Simulation summary

Within GGA-PBEsol, MnNbSe₅ (space group No. 11) (remark: not the ground state) is found to have a mean density of states in a window of roughly ±0.4 eV centred on EF of 0.340 states/eV per atom, a near-EF spin polarization of 50.55 % and a maximum local spin moment of 3.795 Bohr magnetons.

Gd₂BaSe₃ (space group No. 12) (ε_biax = +1.6% in the (100) plane) was studied in r²SCAN, where its mean density of states in a window of roughly ±0.4 eV centred on EF equals 0.611 states/eV per atom, its maximum local spin moment equals 7.113 Bohr magnetons, its E(ε) − E(0) equals 4.555 meV/atom and its mean in-plane stress (negative in compression) equals 1.588 GPa.